## aqueous reaction of water with the SiGe model cluster Ge(GeH3)2(OH)-SiH3 that breaks the Ge–Si bond, pure water, 3 explicit water molecules added, direct adduct-free alternative to the lowest pathway identified
LC-ωPBE-D3(BJ)/SMD//B3LYP-D4 results
remark: this method missed its lab check; rough, as a constrained structure stands in for a saddle; ωB97M-V's barriers for Ge and SiGe are far above those from measured etch rates
overall free-energy barrier ΔG‡ (25 °C, largest climb from the reactants or any earlier minimum): 177.9 kJ mol⁻¹

## Ge-Ge cleavage by HF2⁻(aq) in SiGe modeled as the GeH(GeH3)(SiH3)-GeH3 cluster, extra explicit H2O: 3, etchant: 1 mol/L, pathway: direct, no adduct
ωB97M-V/C-PCM//B3LYP-D4 results
remark: this method missed its lab check; ωB97M-V's barriers for Ge and SiGe are far above those from measured etch rates
overall free-energy barrier ΔG‡ (25 °C, largest climb from the reactants or any earlier minimum): 158.4 kJ mol⁻¹
log10 of the per-bond transition state theory rate in s⁻¹ at 25 °C in 1 M etchant: -15.0

## cleavage of the Si–Ge bond by HF in water for the Si(GeH3)(OH)2-GeH3 cluster model of SiGe, 3 additional explicit water molecules, 1 M etchant, associative mechanism
r2SCAN-D4/SMD//B3LYP-D4 results
remark: this method missed its lab check; ωB97M-V's barriers for Ge and SiGe are far above those from measured etch rates
overall free-energy barrier ΔG‡ (25 °C, largest climb from the reactants or any earlier minimum): 46.5 kJ mol⁻¹
log10 of the per-bond transition state theory rate in s⁻¹ at 25 °C in 1 M etchant: 4.7

## the aqueous cleavage of the Si-O bond of Si(CH3)(OH)2-OH (a cluster model of a low-k organosilicate) by HF, 3 further explicit waters, etchant at 1 mol/L, associative path
ωB97M-V/SMD//B3LYP-D4 results
remark: this method missed its lab check
overall free-energy barrier ΔG‡ (25 °C, largest climb from the reactants or any earlier minimum): 73.7 kJ mol⁻¹
log10 of the per-bond transition state theory rate in s⁻¹ at 25 °C in 1 M etchant: -0.1
log_10 of the per-bond second-order Eyring rate constant (M⁻¹ s⁻¹) at 25 °C in the dilute limit: -0.1

## WO2(OH)-OWO2OH + NH2OH(aq) (W–O cleavage, attack via the etchant's O, WO3 cluster model), 3 added explicit waters, c(etchant) = 1 mol/L, via initial addition of the new group to the metal
PBE0-D3(BJ)/SMD//B3LYP-D4 results
remark: this method missed its lab check; rough, as its top isn't a saddle; B3LYP-D4 and ωB97M-V disagree, so the saddle may be misplaced; the metal has fewer neighbors than in many solids, so may react far more easily than its film; the metal may hold too few waters; ωB97M-V's barriers on metals are below measured ones; forms with a further bridge, which can be much lower, were left out
overall free-energy barrier ΔG‡ (25 °C, largest climb from the reactants or any earlier minimum): 53.7 kJ mol⁻¹
log10 of the per-bond transition state theory rate in s⁻¹ at 25 °C in 1 M etchant: 3.4

## the aqueous cleavage of the Si-C bond of Si(OH)3-CH2SiH3 (a cluster model of SiC or SiCO) by H3PO4, 3 further explicit waters, etchant at 1 mol/L, an alternative to the lowest path found, direct path with no adduct
PBE0-D3(BJ)/SMD//B3LYP-D4 results
remark: this method missed its lab check
overall free-energy barrier ΔG‡ (25 °C, largest climb from the reactants or any earlier minimum): 151.5 kJ mol⁻¹

## aqueous-phase Si–N bond cleavage by H2O in the silicon nitride model cluster Si(NHSiH3)2F-NHSiH3, associative reaction in pure water with 3 more waters included explicitly, alternative to the lowest route found
ωB97M-V/C-PCM//B3LYP-D4 results
remark: this method missed its lab check; ωB97M-V's Si-N barriers are far below those from measured etch rates
overall free-energy barrier ΔG‡ (25 °C, largest climb from the reactants or any earlier minimum): 83.6 kJ mol⁻¹

## aq. H2O2 oxidation of Ge(SiH3)(OH)2-SiH3 (Ge-Si bond, SiGe cluster model), 1 further explicit water, etchant at 1 mol/L, multistep oxidation
DLPNO-CCSD(T)/CBS//B3LYP-D4 plus ωB97M-V/SMD solvation results
remark: this method missed its lab check; ωB97M-V's barriers for Ge and SiGe are far above those from measured etch rates
overall free-energy barrier ΔG‡ (25 °C, largest climb from the reactants or any earlier minimum): 106.4 kJ mol⁻¹
log10 of the per-bond transition state theory rate in s⁻¹ at 25 °C in 1 M etchant: -5.8

## H3O⁺-assisted Si–N bond scission by HF in water at a corner Si(NH2)-NH unit of the silicon nitride cage cluster Si4(NH)6 with its remaining corners capped by H, explicit solvation by 3 extra waters, 1 molar etchant in preassociated form, associative channel, distinct from the lowest channel identified
ωB97M-V/SMD//B3LYP-D4 results
remark: this method missed its lab check; ωB97M-V's Si-N barriers are far below those from measured etch rates
overall free-energy barrier ΔG‡ (25 °C, largest climb from the reactants or any earlier minimum): 32.0 kJ mol⁻¹

## wet-etch reaction in which liquid water breaks the Ge-Ge bond of germanium modeled as a Ge(GeH3)(OH)2-GeH3 cluster, pure water, 3 explicit water molecules added, direct adduct-free alternative to the lowest pathway identified
PBE0-D3(BJ)/SMD//B3LYP-D4 results
remark: this method missed its lab check; ωB97M-V's barriers for Ge and SiGe are far above those from measured etch rates
overall free-energy barrier ΔG‡ (25 °C, largest climb from the reactants or any earlier minimum): 132.2 kJ mol⁻¹

## acid hydrolysis of the Sn–O bond in the SnO2 cluster model Sn(OH)3-OSn(OH)3 by aqueous H3O⁺, 1 further explicit water, etchant at 1 mol/L, hydrolysis
ωB97M-V/C-PCM//B3LYP-D4 results
remark: this method missed its lab check; the metal has fewer neighbors than in many solids, so may react far more easily than its film; the metal may hold too few waters; with so few waters the separated reactants lie too high, so the etchant seems too reactive; ωB97M-V's barriers on metals are below measured ones; forms with a further bridge, which can be much lower, were left out
overall free-energy barrier ΔG‡ (25 °C, largest climb from the reactants or any earlier minimum): 53.8 kJ mol⁻¹
log10 of the per-bond transition state theory rate in s⁻¹ at 25 °C in 1 M etchant: 3.4

## the aqueous cleavage of the Si-N bond of Si(CH3)3-NHSiH3 (a cluster model of SiCN) by HF2⁻, 3 further explicit waters, etchant at 1 mol/L, associative path
PBE0-D3(BJ)/SMD//B3LYP-D4 results
remark: this method missed its lab check; ωB97M-V's Si-N barriers are far below those from measured etch rates
overall free-energy barrier ΔG‡ (25 °C, largest climb from the reactants or any earlier minimum): 84.7 kJ mol⁻¹
log10 of the per-bond transition state theory rate in s⁻¹ at 25 °C in 1 M etchant: -2.0

## aqueous cleavage of the B-O bond of B(OH)2-OPO(OH)2 (a cluster model of borophosphosilicate glass) by F⁻, 3 additional explicit water molecules, 1 M etchant, associative mechanism
r2SCAN-D4/SMD//B3LYP-D4 results
remark: this method missed its lab check
overall free-energy barrier ΔG‡ (25 °C, largest climb from the reactants or any earlier minimum): 33.7 kJ mol⁻¹
log10 of the per-bond transition state theory rate in s⁻¹ at 25 °C in 1 M etchant: 6.9

## the aqueous cleavage of the Ge-Si bond of Ge(SiH3)F2-SiH3 (a cluster model of SiGe) by water, 3 further explicit waters, in pure water, an alternative to the lowest path found, associative path
r2SCAN-D4/SMD//B3LYP-D4 results
remark: this method missed its lab check; ωB97M-V's barriers for Ge and SiGe are far above those from measured etch rates
overall free-energy barrier ΔG‡ (25 °C, largest climb from the reactants or any earlier minimum): 150.1 kJ mol⁻¹

## cleavage of the Si–O bond by NH3 in water for the Si(OH)F2-OSiH3 cluster model of SiO2, 3 additional explicit water molecules, 1 M etchant, associative mechanism
ωB97M-V/SMD//B3LYP-D4 results
remark: this method missed its lab check
free energy of activation ΔG_act (25 °C, max. rise from reactants or any prior minimum, even off-path): 78.0 kJ mol⁻¹
log10 of the per-bond transition state theory rate in s⁻¹ at 25 °C in 1 M etchant: -0.9
log_10 of the per-bond second-order Eyring rate constant (M⁻¹ s⁻¹) at 25 °C in the dilute limit: 2.9

## aqueous cleavage of the Si-O bond of Si(OSi(OH)3)(OH)2-OSi(OH)3 (a cluster model of SiO2) by HF2⁻, 3 additional explicit water molecules, 1 M etchant, associative mechanism
ωB97M-V/C-PCM//B3LYP-D4 results
remark: this method missed its lab check
overall free-energy barrier ΔG‡ (25 °C, largest climb from the reactants or any earlier minimum): 44.4 kJ mol⁻¹
log10 of the per-bond transition state theory rate in s⁻¹ at 25 °C in 1 M etchant: 5.0

## the aqueous cleavage of the Si-N bond of Si(OH)3-NH2 (a cluster model of silicon nitride) by water (helped by H3PO4), 3 further explicit waters, etchant at 1 mol/L, associative path
r2SCAN-D4/SMD//B3LYP-D4 results
remark: this method missed its lab check; ωB97M-V's Si-N barriers are far below those from measured etch rates
free energy of activation ΔG_act (25 °C, max. rise from reactants or any prior minimum, even off-path): 46.4 kJ mol⁻¹
log10 of the per-bond transition state theory rate in s⁻¹ at 25 °C in 1 M etchant: 4.7

## the aqueous cleavage of the Sn-O bond of Sn(OH)3-OGa(OH)2(H2O) (a cluster model of an oxide of In, Ga, Zn or Sn, such as IGZO or ITO) by water, 3 further explicit waters, in pure water, hydrolysis
ωB97M-V/SMD//B3LYP-D4 results
remark: this method missed its lab check; the metal has fewer neighbors than in many solids, so may react far more easily than its film; the metal may hold too few waters; ωB97M-V's barriers on metals are below measured ones; forms with a further bridge, which can be much lower, were left out
overall free-energy barrier ΔG‡ (25 °C, largest climb from the reactants or any earlier minimum): 45.7 kJ mol⁻¹
base-10 logarithm of the per-bond Eyring rate (s⁻¹) in neat water at 25 °C: 4.8

## the aqueous cleavage of the Si-N bond of Si(NHSiH3)2(OH)-NHSiH3 (a cluster model of silicon nitride) by water (helped by NH3), 3 further explicit waters, etchant at 1 mol/L, associative path
ωB97M-V/SMD//B3LYP-D4 results
remark: this method missed its lab check; ωB97M-V's Si-N barriers are far below those from measured etch rates
overall free-energy barrier ΔG‡ (25 °C, largest climb from the reactants or any earlier minimum): 70.5 kJ mol⁻¹
log10 of the per-bond transition state theory rate in s⁻¹ at 25 °C in 1 M etchant: 0.4
log_10 of the per-bond second-order Eyring rate constant (M⁻¹ s⁻¹) at 25 °C in the dilute limit: 0.4

## HF attack on cluster-modeled low-k organosilicate (Si(CH3)3-CH3) in water with Si-C bond rupture, extra explicit H2O: 3, etchant: 1 mol/L, pathway: direct, no adduct
LC-ωPBE-D3(BJ)/SMD//B3LYP-D4 results
remark: this method missed its lab check
overall free-energy barrier ΔG‡ (25 °C, largest climb from the reactants or any earlier minimum): 160.5 kJ mol⁻¹
log10 of the per-bond transition state theory rate in s⁻¹ at 25 °C in 1 M etchant: -15.3

## aqueous-phase breaking of the Si-Cl bond of Si(OH)3-Cl by the F⁻ ion, 3 additional explicit water molecules, 1 M etchant, associative mechanism
r2SCAN-D4/SMD//B3LYP-D4 results
remark: this method missed its lab check
overall free-energy barrier ΔG‡ (25 °C, largest climb from the reactants or any earlier minimum): 24.4 kJ mol⁻¹
log10 of the per-bond transition state theory rate in s⁻¹ at 25 °C in 1 M etchant: 8.5

## aqueous cleavage of the Si-H bond of Si(NH2)3-H (a cluster model of hydrogen-rich nitride or polysilazane) by OH⁻, 3 additional explicit water molecules, 1 M etchant, associative pathway, not the lowest path found
ωB97M-V/SMD//B3LYP-D4 results
remark: this method missed its lab check
overall free-energy barrier ΔG‡ (25 °C, largest climb from the reactants or any earlier minimum): 63.8 kJ mol⁻¹

## Si-N bond breaking by H2O (H2SO4-assisted, aqueous, Si3N4 cluster model SiF3-N(SiH3)2), extra explicit H2O: 3, etchant: 1 mol/L, preassociated, mechanism: associative
ωB97M-V/C-PCM//B3LYP-D4 results
remark: this method missed its lab check; ωB97M-V's Si-N barriers are far below those from measured etch rates
overall free-energy barrier ΔG‡ (25 °C, largest climb from the reactants or any earlier minimum): 53.9 kJ mol⁻¹
decadic logarithm of the Eyring–Polanyi rate per bond in s⁻¹ at 25 °C with the pre-formed etchant complex at 1 mol dm⁻³: 3.4

## the aqueous oxidation of the Ge-Sn bond of Ge(OH)3-SnH3 (a cluster model of GeSn) by HO2⁻, 3 further explicit waters, etchant at 1 mol/L, multistep oxidation
r2SCAN-D4/SMD//B3LYP-D4 results
remark: this method missed its lab check
overall free-energy barrier ΔG‡ (25 °C, largest climb from the reactants or any earlier minimum): 14.2 kJ mol⁻¹
log10 of the per-bond transition state theory rate in s⁻¹ at 25 °C in 1 M etchant: 10.3